First-principles data

Compound	Space group	Theory	Remark	Mixing energy relative to Nb3Sn and Nb3In in the Pm-3n structure [meV atom⁻¹]
cubic Nb6InSn	Pm-3, cubic	AM05	doubtful: it includes the strain energy of another functional's geometry	0.482